Calculated properties

Calculations on the (010) facet of Zn2SrSi2 (Imm2, #44) (thickness t = 4.4 Å) with DFT-PBE yield a surface formation energy of 0.7 J m-2.